DFT results

## SrMoO4 (strontium molybdate) [Cmcm]
r²SCAN results
magnitude of C_Q(Mo): 1.79 MHz
highest nuclear quadrupole resonance frequency of molybdenum: 0.533 MHz

## Au2 Bi1 Ca2 [P4/mbm]
r²SCAN+rVV10 results
magnitude of C_Q(Bi): 87.6 MHz
highest nuclear quadrupole resonance frequency of bismuth: 14.6 MHz

## Sc3In2Ga [P4/mmm]
r²SCAN results
magnitude of C_Q(Ga): 37.1 MHz
highest nuclear quadrupole resonance frequency of gallium: 18.6 MHz

## Hf2N (dihafnium nitride) [I41/amd]
r²SCAN results
magnitude of C_Q(N): 0.297 MHz
highest nuclear quadrupole resonance frequency of nitrogen: 0.223 MHz

## Ga2 Nb1 Pt1 [P4/mmm]
r²SCAN results
magnitude of C_Q(Ga): 31.0 MHz
highest nuclear quadrupole resonance frequency of gallium: 15.9 MHz

## Ni3 Ru1 V2 [Cmmm]
r²SCAN results
magnitude of C_Q(Ru): 55.2 MHz
highest nuclear quadrupole resonance frequency of ruthenium: 16.5 MHz

## Ca2SnSbN [P4/mmm]
r²SCAN results
magnitude of C_Q(N): 3.37 MHz
highest nuclear quadrupole resonance frequency of nitrogen: 2.53 MHz

## H1 I2 Na1 [Pnma]
r²SCAN+rVV10 results
magnitude of C_Q(H): 0.034 MHz
highest nuclear quadrupole resonance frequency of hydrogen: 0.026 MHz